First-principles data

compound, case, method, remark, result
Ni substituting for Si at the coincidence interface of C54 TiSi2(001) with two sheets of graphene, "one solute atom per 0.59 nm², matched at 1:4 surface cells, rotated by 0.1°, graphene strained by -2.8% and -3.4%, with a the shortest axis and c the longest", r2SCAN+rVV10, "not checked against measurements; an idealized interface, with no sites tried inside the graphene; the fracture surfaces are metastable", free-surface segregation energy from a substitutional site in bulk TiSi2 (negative if bound) (solute on the TiSi2 fracture surface) -2.16 eV
near-interface Si vacancy at nitrided SiO2 on the polar faces of 4H-SiC, "3.8 Å into the 4H-SiC from interface 2, the C face, (000-1), of 4H-SiC against nitrided SiO2, at a site bonded to 4 C", DFT (r2SCAN), one site in one model; the defect moves or rebonds away from this site; its rebonding leaves an atom further out short of a bond; the same calculation in HSE06 missed its lab check, transition level above valence band of 4H-SiC (+2/+1) 0.84 eV; transition level above valence band of 4H-SiC (+1/-1) 1.45 eV
unmodified silver (111), "ordered monolayer of the carboxylic acid C8H8O2 (R-COOH → RCOO* + ½ H2, R = benzyl), 1-molecule cell, 3.47 molecules/nm²", rev-vdW-DF2, this kind of calculation missed its lab check; such changes were mostly too negative, change in work function on coating -0.26 eV
an extra Rh atom in amorphous SiO2 with one OH group to six Si, "charge +1, mean over cells", r2SCAN+rVV10 on r2SCAN geometries, not checked against measurements; the glass is a bond-switching model, barrier to migrate 10 Å from its lowest site 0.89 eV
Ir(acac)(CO)2(ads) → Ir(CH3C(O)CC(CH3)O)(CO)2(ads) + H(ads) on Ir(211) at a preadsorbed NH coverage of 7.7 nm⁻², "1.82 nm² cell, acac: acetylacetonate", harmonic transition-state theory on optB88-vdW//rev-vdW-DF2, "the same calculation in rev-vdW-DF2 missed its lab check on clean surfaces' barriers; it may split as it lands; the barrier may be far too high, as the path may not begin at the reactant's lowest pose; may be too fast, as any rise to the separated fragments isn't counted", log10 of the forward rate constant in s⁻¹ (200 °C) 7.2; log10 of the forward rate constant in s⁻¹ (300 °C) 8.5; log10 of the forward rate constant in s⁻¹ (400 °C) 9.3
amorphous InGaZnO4 with 6.9 OH per nm², "band of the Ga-O stretch of O bonded to Ga and Mo (mixed with the Mo-O stretch of O bonded to Ga and Mo; the higher in wavenumber of 2 such; one mode per cell) at the reacting site after the step O-H* + O-MoO2Cl* → (O)2MoO2* + HCl (earlier: MoO2Cl2 binds at O-H and loses Cl as HCl), 1.2 nm² cell", rev-vdW-DF2, "such values missed their lab check in r2SCAN+rVV10; one small patch, and a learned potential made the glass; the product may have lower forms", harmonic wavenumber 508 cm-1
amorphous In-Ga-Zn oxide (In:Ga:Zn = 4:1:1), "O atom (bonded to 3 In at 2.03 to 2.17 Å), defect-free, quenched sample 6", r2SCAN with semicore states, such values missed their lab check; a learned potential made the glass, quadrupole coupling C_Q of ¹⁷O 4.74 MHz
"fluorinated monoclinic HfO2(-111), with 18.3 F per nm²", "O atom (bonded to C, and to Hf of the surface) of intact adsorbed dicobalt hexacarbonyl tert-butylacetylene, coverage 0.76 per nm²", r2SCAN ΔSCF on r2SCAN+rVV10 geometries, "not checked against measurements; the surface is metastable, as it has a lower form; a bond of the surface opens", initial-state part of the O 1s shift (relative to O bonded to C in gaseous CCTBA) 1.31 eV
clean rutile TiO2(110) surface, "reaction Ti* + 2 Zn(CH3)2(g) → [2 Zn in Ti's place]* + Ti(CH3)4(g) at a top Ti atom (originally bonded to 5 O), periodic surface cell, 1.15 nm² in area", HSE06-D3(BJ)//r2SCAN+rVV10, not checked against measurements; sensitive to the slab's thickness, reaction energy of the conversion 3.19 eV
removal of one fluorine atom from an isolated ZrF4(CO) molecule to leave ZrF3(CO), -, CCSD(T)//ωB97X-D3(BJ), not checked against measurements, bond dissociation energy at 0 K 6.65 eV
reaction NiCp(NO)* → Ni(cyclo[CCHCHCHCH])(NO)* + H* on Ni/Si-terminated NiSi(111) precovered with 5.2 Cl per nm², slab area 1.16 × 10⁻¹⁴ cm² per cell, rev-vdW-DF2, "the barrier may be too high, as the path starts above the reactants' lowest state; the layer rearranges into a higher form than its reference, and a lower one may exist; the search may have missed a lower arrangement of the layer", C-H distance in the transition state (breaking bond) 1.61 Å; magnitude of the transition state's imaginary frequency (rigid slab) 1345 cm-1; net Bader charge on the adsorbate in the transition state -2.52 e; zero-point correction to the forward barrier -0.22 eV
amorphous GeS2, "reaction S-S + CH3OH → S-OCH3 + H-S of one molecule with one S-S bond, at one 2.05 Å bond picked as typical, with the attacked S bonded to 1 S and 1 Ge, and the leaving S to 1 S and 1 Ge at an angle of 93° to the bond, in the product", r2SCAN+rVV10, a learned potential made the glass, distance from the attacked S to the leaving S 4.44 Å; distance from the attacked S to the molecule's O 1.65 Å; distance from the molecule's O to the transferred H 4.21 Å; distance from the leaving S to the transferred H 1.35 Å